compound; case; functional; remark; result
saddle point for S migration into the Si-terminated (011) surface of IrSi; axes b < a < c, 1.3 S atoms/nm², between its most stable site up to 2.15 Å deep and that 2.15 to 4.3 Å deep; rev-vdW-DF2; a whole plane shifted sideways, so it may depend on the slab's size; "largest displacement of a host atom 0.82 Å; strain energy of the host lattice 3.11 eV"
the transition state for diffusion of O into the Ru(10-10) surface; the most weakly bound atom of an adsorbed layer of 4.3 O atoms/nm² (3 per cell), with the others left on the surface, between its most stable site up to 2.15 Å deep and that 2.15 to 4.3 Å deep; rev-vdW-DF2; -; "largest displacement of a host atom (in the cell, from all its O atoms together) 0.41 Å; strain energy of the host lattice (in the cell, from all its O atoms together) 2.21 eV"
S adsorbed on Si-terminated NiSi₂(111); 2.0 S atoms/nm², most stable site; rev-vdW-DF2; -; "largest displacement of a host atom 0.16 Å; strain energy of the host lattice 0.29 eV"
subsurface fluorine occupying an interstitial position in Si-terminated PtSi(011); axes b < a < c, the most weakly bound atom of an adsorbed layer of 5.1 F atoms/nm² (4 per cell), with the others left on the surface, most stable site 2.37 to 4.73 Å deep; rev-vdW-DF2; -; "largest displacement of a host atom (in the cell, from all its F atoms together) 0.97 Å; strain energy of the host lattice (in the cell, from all its F atoms together) 2.47 eV"
transition state for O penetration into the Cu(100) surface; the most weakly bound atom of an adsorbed layer of 5.1 O atoms/nm² (3 per cell), with the others left on the surface, between its most stable site on the surface and that up to 2.15 Å deep; rev-vdW-DF2; -; "largest displacement of a host atom (in the cell, from all its O atoms together) 1.24 Å; strain energy of the host lattice (in the cell, from all its O atoms together) 1.58 eV"
subsurface interstitial F under the ferromagnetic Co(0001) surface; 2.1 F atoms/nm², most stable site up to 2.15 Å deep; rev-vdW-DF2; -; "largest displacement of a host atom 1.06 Å; strain energy of the host lattice 2.18 eV"
atomic S on the Mo/Si-terminated tetragonal MoSi2(110) surface; 1.9 S atoms/nm², most stable site; rev-vdW-DF2; -; "largest displacement of a host atom 0.16 Å; strain energy of the host lattice 0.21 eV"
TS for F penetration into the Si/Ti-terminated TiSi(210) surface; axes b < c < a, the most weakly bound atom of an adsorbed layer of 5.1 F atoms/nm² (5 per cell), with the others left on the surface, between its most stable site on the surface and that up to 2.15 Å deep; rev-vdW-DF2; -; "largest displacement of a host atom (in the cell, from all its F atoms together) 0.78 Å; strain energy of the host lattice (in the cell, from all its F atoms together) 3.58 eV"
interstitial fluorine impurity just beneath the (0001) face of titanium; 1.9 F atoms/nm², most stable site up to 2.15 Å deep; rev-vdW-DF2; magnetic, but relaxed without spin; "largest displacement of a host atom 0.24 Å; strain energy of the host lattice 0.47 eV"
TS for H penetration into the Si/Ti-terminated Ti₅Si₃(0001) surface; the most weakly bound atom of an adsorbed layer of 10.4 H atoms/nm² (5 per cell), with the others left on the surface, between its most stable site up to 2.15 Å deep and that 2.15 to 4.3 Å deep; rev-vdW-DF2; -; "largest displacement of a host atom (in the cell, from all its H atoms together) 0.25 Å; strain energy of the host lattice (in the cell, from all its H atoms together) 0.32 eV"
atomic F on the Si-terminated C49-TiSi2(021) surface; axes a < c < b, 1.2 F atoms/nm², most stable site; rev-vdW-DF2; the real surface would probably be partly covered by its own adatoms; "largest displacement of a host atom 0.31 Å; strain energy of the host lattice 0.19 eV"
subsurface interstitial Cl under the Si-terminated Mo3Si(110) surface; 1.5 Cl atoms/nm², most stable site 2.15 to 4.3 Å deep; rev-vdW-DF2; -; "largest displacement of a host atom 0.99 Å; strain energy of the host lattice 4.12 eV"